DFT results

At the optB88-vdW//rev-vdW-DF2 level, the elementary step cyclo[CCH(O)CHCH2CHCH]* + O* -> cyclo[CCH(O)CHCHCHCH]* + OH* on the Ir(211) surface (remark: the same calculation in rev-vdW-DF2 missed its lab check) shows an activation barrier from the separately adsorbed reactants of 1.38 eV.
According to rev-vdW-DF2, the conversion of surface-bound Zn(C2H5)2F and MoF4 into surface-bound Mo(C2H5)F4 and Zn(C2H5)F on Mo(110) (remark: this method missed its lab check; a bond is so stretched that an adsorbate may be little more than its pieces; the barrier may be far too high, as the path may not begin at the reactant's lowest pose; only an estimate, as no saddle converged) has an activation barrier from the separately adsorbed reactants of 1.19 eV.
According to RPBE//rev-vdW-DF2, the elementary step CH3C(C)CHC(C)CH3* + O* → CH3C(C)CHC(C)CH2* + OH* on Ru(0001) (remark: the barrier may be too low, as DFT didn't follow the whole path) has an activation barrier from the separately adsorbed reactants of 1.52 eV.
At the r2SCAN+rVV10//rev-vdW-DF2 level, the reaction Rh(acac)(CO)2* + H* → Rh(CO)2* + Hacac* on Rh(211) (Hacac: acetylacetone (enol), acac: acetylacetonate) (remark: the same calculation in rev-vdW-DF2 missed its lab check; the slab's lower magnetic state isn't used) shows an activation barrier from the separately adsorbed reactants of 0.99 eV.
At the rev-vdW-DF2 level, the Langmuir–Hinshelwood step Si3H8* + Cl* → SiH3SiH2SiH2* + HCl* on the Si-terminated (10-11) plane of hexagonal-phase MoSi2 (remark: this method missed its lab check; a lower path, on which other bonds change too, may exist) shows an activation barrier from the separately adsorbed reactants of 1.71 eV.
At the rev-vdW-DF2 level, the reaction Al(CH3CH(CH2)CH3)3Cl* + TiCl3* → Al(CH3CH(CH2)CH3)2Cl* + Ti(CH3CH(CH2)CH3)Cl3* on Al-terminated Al3Ti(110) (remark: this method missed its lab check; only an estimate, as no saddle converged) shows an activation barrier from the separately adsorbed reactants of 0.68 eV.